polar orthorhombic (Pca21) ZrO2 with Ba on 6.25% of the cation sites and compensating vacancies on 3.12% of the O sites, Zr30Ba2O62 SQS (one configuration), (111) film, in-plane strain +2% biaxial, single domain, long axis labelled 1, polarization axis labelled 3 with its sense taken from the fluorite parent | r²SCAN+rVV10 (remark: not checked against measurements; the polar phase is strongly distorted) | e33 piezoelectric coefficient -2.65 C m⁻² | e31 piezoelectric coefficient -2.09 C m⁻² | e32 piezoelectric coefficient -3.32 C m⁻² | e15 piezoelectric coefficient -0.41 C m⁻² | e24 piezoelectric coefficient 0.52 C m⁻²
wurtzite-type AlN containing Si at 6.25% of cation sites and charge-balancing cation vacancies at 2.08% of cation sites, (0001)-oriented film at -1% biaxial strain, single Al44Si3N48 special quasirandom structure, monodomain | DFT (LDA) (remark: not checked against measurements) | e33 piezoelectric coefficient 1.48 C m⁻² | e31 piezoelectric coefficient -0.70 C m⁻² | e15 piezoelectric coefficient -0.44 C m⁻² | effective thin-film piezoelectric coefficient e31,f -1.12 C m⁻²